| Compound | Symmetry | Case | Method | Result | experiment |
|---|---|---|---|---|---|
| Mg3P2O8 | Cmce | -2% biaxial strain in the (001) plane | DFT (r2SCAN) | lattice parameter a 5.767 angstrom; unit-cell parameter b 10.69 angstrom; c-axis length 8.025 angstrom; calculated density 3.530 g/cm³; mean distance to the closest neighbouring atom 1.645 angstrom; minimum first-shell distance around P 1.528 angstrom | unstrained Mg3P2O8 (farringtonite, P21/c): density 2.76 g/cm³ (calculated from X-ray cell) |
| monoclinic Ba3Cu6SiGe2 | C2/m, no. 12 | biaxial ε∥ = +2.25%, (001) plane | DFT (r2SCAN) | atomic volume 22.5 Å^3/atom | - |
| monoclinic ordered In0.3Ga0.3Al0.4P0.6As0.4 | Cm, no. 8 | at the lattice parameters of In3Ga3Al4P6Sb4 | DFT-PBEsol | harmonic mean of the directional hole effective masses 0.114 m_0 | - |
| tetragonal La2FeO4 | I4/mmm, no. 139 | - | DFT-PBEsol | electronic DOS in a window of about ±0.2 eV centered on the Fermi energy 0.323 states/eV per atom; spin polarisation of the electronic states near the Fermi level -42.25 %; max. atomic spin moment ms 2.574 Bohr magnetons | - |
| rhombohedral Sc4PdAu2Ga | R-3m, no. 166 | - | PBEsol+DMFT | highest long-lived on-site d-electron moment in the paramagnetic (PM) phase 0.000 Bohr magnetons; maximum instantaneous local moment of a d shell 0.735 Bohr magnetons; quasiparticle mass enhancement 1.001 | - |
| tetragonal ordered In0.5Ga0.5Sb | P4/mmm, no. 123 | - | DFT (r2SCAN) | formation energy from the elements 0.04 eV per atom | - |
| hexagonal ScV2 | P6/mmm, no. 191 | biaxial ε∥ = +2%, (0001) plane | DFT-PBEsol | atomic volume 16.3 Å^3/atom | - |
| tetragonal Ca2ReO4 | I4/mmm, no. 139 | - | RPA@r2SCAN | formation energy from the elements -2.40 eV per atom | - |
| tetragonal FeCo2Ir2ZnGa2 | P4mm, no. 99 | - | DFT-PBEsol | atomic volume 12.4 Å^3/atom | - |
| AlPt2Cu5 | C2/m | - | EAM (force field) | atomic volume 12.4 Å^3/atom | - |
| Mn6NiBi2 | P-62m | -3% biaxial strain in the (10-10) plane, other dimensions held | DFT-PBEsol | magnetic moment per atom 0.03 μB per atom | - |
| monoclinic Cr2HfTaC2N2 | C2/m, no. 12 | - | DFT (r2SCAN) | formation energy from the elements -0.81 eV per atom | - |